Simulation summary

Cu2Al5 [P-1], (010) surface, 11.3 Å film by PBE+D3(BJ) (remark: doubtful: it includes the strain energy of another functional's geometry) → E_surf 1.44 J/m2
AlGaN2 [P-4m2] by DFT-r2SCAN → cell volume per atom 10.9 A^3/atom
platinum nickel silicide PtNiSi2 [No. 31], (100) surface, 3.5 Å slab by DFT-PBEsol (remark: doubtful) → density of states N(E) averaged over approximately E_F ± 0.4 eV 0.620 states/eV per atom
Fe2Co2PtNi [Amm2], (010) surface, 7.3 Å film by DFT-PBEsol → density of states N(E) averaged over approximately E_F ± 0.2 eV 1.042 states/eV per atom, spin polarization around the Fermi energy -65.38 %, largest atomic spin magnetic moment 2.938 μB
Pt2GeSi [Pmn21], (100) surface, 7.3 Å film by SevenNet-0 (machine-learned potential) → E_surf 0.87 J/m2
gallium aluminum arsenide GaAl2As3 [No. 44], (010) surface, 18.3 Å slab by DFT-r2SCAN → E_surf 0.89 J/m2
hcp copper, (0001) surface, 8.3 Å slab by DFT-r2SCAN (remark: doubtful: it includes the strain energy of another functional's geometry) → E_surf 1.51 J/m2; vs measured: Cu (Fm-3m): mean surface energy 1.725 J/m² (crystal-vapour)
Li-Al compound Li3Al2 [No. 166] by DFT-PBE → formation energy per atom -0.19 eV/atom
ordered Ga2Sn0.5Si0.5O5 [No. 38], neutral O vacancy (site 4 of 6), 48-site supercell by DFT-PBEsol → average outward displacement of the defect's nearest neighbors -0.043 angstrom, displacement d_max of the most displaced host atom 0.643 angstrom
SiH [No. 164], sheet, 1 monolayer by PET-OMat-S (machine-learned potential) (remark: doubtful: it includes the strain energy of another functional's geometry) → formation energy per atom 0.02 eV/atom
In2SeS [R3m], sheet, 4 layers by HSE06@PBE → calculated E_gap 1.31 eV
tetrapalladium sulfide [No. 114], (001) surface, 5.5 Å slab by DFT-r2SCAN → average nearest-neighbor distance ⟨d_NN⟩ 2.270 angstrom, film thickness measured between the outermost atomic centers 4.927 angstrom, shortest interatomic contact 2.250 angstrom